## gaseous RuCl2Br, name: bromodichlororuthenium
B2GP-PLYP-D3(BJ)//ωB97X-D3(BJ) results
remark: not checked against measurements
vertical ionization energy: 9.30 eV
vertical electron affinity: 2.93 eV
adiabatic electron affinity: 3.62 eV
anion vertical detachment energy: 4.15 eV

## 4H-SiC in P63mc, interstitial B, 4H polytype, charge +2, C3v symmetry, atom: the defect's B, with 3 C and 3 Si as neighbours
r2SCAN meta-GGA results
on-site force constant (stiffest axis, with all other atoms held): 17.9 eV/Å²
on-site force constant (middle axis, with all other atoms held): 17.7 eV/Å²
on-site force constant (softest axis, with all other atoms held): 7.17 eV/Å²

## interstitial C at the asymmetric 52.2° grain boundary (3 -4 0)/(2 -11 10) (Σ75) in bcc W, site ranked 17 of 135 from the most stable by a learned potential, 0.66 solute atoms per nm²
r2SCAN + Landauer transport results
remark: this method missed its lab check on pure metals' clean boundaries
specific resistance added to the clean boundary's: -0.005 fΩ m²
specific resistance: 1.62 fΩ m²
mean electron reflection probability (incident from the (3 -4 0) grain): 56.7 %
mean electron reflection probability (incident from the (2 -11 10) grain): 57.1 %
Landauer conductance per area: 0.3513 ×10¹⁵ S/m²

## silicon-rich a-SiN:H ([H] = 13 at.%, cell composition Si52N56H16), reaction Si-Si + HF → Si-F + H-Si of one molecule with one Si-Si bond, at one 2.41 Å bond picked as typical, with the attacked Si bonded to 1 H, 2 N and 1 Si, and the leaving Si to 3 N and 1 Si at angles of 107°, 110° and 111° to the bond, in the product
r2SCAN+rVV10 results
remark: the glass is a bond-switching model
Bader charge of the attacked Si: 3.05 e
Bader charge of the leaving Si: 2.98 e
Bader charge of the molecule's F: -0.87 e
Bader charge of the transferred H: -0.68 e

## OH-terminated amorphous SiO2 (4.1 OH nm⁻²), trichloro(cyclopentadienyl)hafnium adsorbed on a full inhibitor layer of bis(dimethylamino)dimethylsilane (bound by SiMe2(NMe2)2 + H* → SiC4H12N* + C2H7N; 2.1 per nm²), less one molecule per cell,, 1.45 nm² of surface per supercell
r2SCAN+rVV10 results
remark: one patch of a glass that a learned potential made; the reference layer relaxed to a lower form; the slab has a lower form
shortest distance from the molecule's H to the surface's O: 2.30 Å
height of the precursor's Hf above the undisturbed layer's top heavy atom: 0.2 Å
net Bader charge of the adsorbed molecule: 0.01 e

## CHCCHCHCHC adsorption on Ru/Si-terminated CsCl-type RuSi(110)
r2SCAN+rVV10//rev-vdW-DF2 results
remark: the same calculation in rev-vdW-DF2 missed its lab check
formation energy (against CH4(g) and H2(g)): 8.46 eV

## amorphous In-Ga-Zn-O (In:Ga:Zn = 3:1:1), In atom (bonded to 5 O; 3.61 Å from the defect) at interstitial H (charge +1; as a hydroxyl; nearest metals Ga at 2.5 Å, Zn at 2.6 Å, In at 2.7 Å, In at 2.9 Å and In at 3.1 Å)
LAK on r2SCAN geometries results
remark: such values missed their lab check, which had only other elements; a learned potential made the glass
quadrupole coupling C_Q of ¹¹⁵In: 182 MHz

## gas-phase reaction V(OEt)4 + H2O → V(OH)(OEt)3 + EtOH
transition-state theory on PBE0-D3(BJ) results
remark: not checked against measurements; the saddle lies below the separated products; the barrier from the reactants' complex may be much higher
log10 of the rate per molecule in s⁻¹ under 100 Pa of the co-reactant (200 °C): -0.6
log10 of the rate per molecule in s⁻¹ under 100 Pa of the co-reactant (300 °C): -0.3
log10 of the rate per molecule in s⁻¹ under 100 Pa of the co-reactant (400 °C): 0.0

## Ru(0001), with a quarter layer of O in hcp hollows (2×2), Ru atom (in C9H9O3Ru; bonded to 7 C) of the adsorbed product of the step Ru(dmbd)(CO)3 → C9H9O3Ru* + H* (Ru(dmbd)(CO)3 dissociates at a C-H bond of one of the diene's methyls; dmbd = 2,3-dimethylbutadiene), coverage 0.99 per nm²
PBEsol ΔSCF on r2SCAN+rVV10 geometries results
remark: not checked against measurements; the product may have lower forms; less sure for a transition metal in a compound
core-level Ru 3d5/2 binding-energy shift (relative to Ru bonded to 7 C in gaseous Ru(dmbd)(CO)3, after adding the adsorbate-free surface's work function): -1.13 eV

## low-density non-crystalline InGaZnO4 (mass density 4.75 g/cm³), Zn atom (neighbours O at 1.89, 1.91, 1.96 and 2.16 Å; nearest metal In at 3.10 Å; 4.48 Å from the defect) at interstitial H (charge 0; as H on metal; nearest metals Zn at 1.7 Å, In at 2.6 Å, In at 2.8 Å, In at 3.0 Å and Ga at 3.2 Å)
HSE06 on r2SCAN geometries results
remark: a learned potential made the glass; the structure isn't a minimum in HSE06; this form is never the stable one in HSE06
net s spin on the atom (in its PAW sphere): 0.000 electrons
net p spin on the atom (in its PAW sphere): 0.003 electrons
net d spin on the atom (in its PAW sphere): 0.003 electrons

## gaseous C2F5CN, name: pentafluoropropionitrile
B2GP-PLYP-D3(BJ)//ωB97X-D3(BJ) results
remark: not checked against measurements; DFT may falsely share the charge between the ion's pieces
adiabatic ionization energy (the cation is much stretched): 12.37 eV

## Pb2ZrTiO6 in R3m, Ni_i defect
HSE06 hybrid DFT results
remark: a lower state may be missing; less sure for a partly filled d or f shell; the host's gap is unsure; this method missed its lab check
transition level above valence band (+4/+3): 0.41 eV
transition level below conduction band (+4/+3): 3.52 eV
transition level above valence band (+3/+2): 1.00 eV
transition level below conduction band (+3/+2): 2.93 eV
transition level above valence band (+2/+1): 2.09 eV
transition level below conduction band (+2/+1): 1.84 eV

## cassiterite (SnO2), N_O–F_O center, charge 0, atom: N with 3 Sn at 2.00 to 2.03 Å, part of the defect
r2SCAN meta-GGA results
Bader charge of N (ground state): -1.54 e

## ordered Hf0.5Zr0.5O2 in Pc, F_O–C_O center, alloy with ordered site occupancies, energetically preferred defect structure taken separately for each charge
HSE06 hybrid DFT results
remark: not checked against measurements
change in formation energy at a hydrostatic volume change of -1.5% (charge -1, Fermi level at the valence band top): 147 meV
change in formation energy at a hydrostatic volume change of +1.5% (charge -1, Fermi level at the valence band top): -134 meV
change in formation energy at -2% biaxial strain in the (001) plane (charge -1, Fermi level at the valence band top): 207 meV
change in formation energy at +2% biaxial strain in the (001) plane (charge -1, Fermi level at the valence band top): -171 meV
change in formation energy at -1% strain under uniaxial stress along [100] (charge -1, Fermi level at the valence band top): -6 meV
change in formation energy at +1% strain under uniaxial stress along [100] (charge -1, Fermi level at the valence band top): 9 meV

## amorphous Si3N4 with 4.3 F and 4.3 NH per nm², etch step (*N)2SiF2 + H2O(g) → (*N)SiF2(OH) + *NH (H2O breaking the Si-N back bond; once the site has reacted with 1 HF), initial bond lengths at one Si site: Si–F 1.58 and 1.58 Å, Si–N 1.73 and 1.74 Å, cell area 1.16 nm²
transition-state theory on rev-vdW-DF2//r2SCAN+rVV10 results
remark: r2SCAN+rVV10 missed its lab check on barriers; its edge-sharing tetrahedra may be unusually reactive; one patch of a glass that a learned potential made; one site of one small amorphous model; the surface is metastable, as it has a lower form
log10 of the rate of crossing the barrier in s⁻¹ (from the gas at 1 Torr, per free site, 25 °C): -13.2
log10 of the rate of crossing the barrier in s⁻¹ (from the gas at 1 Torr, per free site, 250 °C): -6.7
log10 of the rate of crossing the barrier in s⁻¹ (from the gas at 1 Torr, per free site, 600 °C): -3.1
log10 of the rate constant of crossing the barrier in s⁻¹ (from the adsorbed state, 25 °C): -10.6
log10 of the rate constant of crossing the barrier in s⁻¹ (from the adsorbed state, 250 °C): -1.2
log10 of the rate constant of crossing the barrier in s⁻¹ (from the adsorbed state, 600 °C): 3.8

## CH3NH* dissociation to CH2NH* + H* at the (110) surface of molybdenum
rev-vdW-DF2 results
C-H distance in the transition state (breaking bond): 1.57 Å
magnitude of the transition state's imaginary frequency (rigid slab): 902 cm-1
net Bader charge on the adsorbate in the transition state: -0.62 e
zero-point correction to the forward barrier: -0.15 eV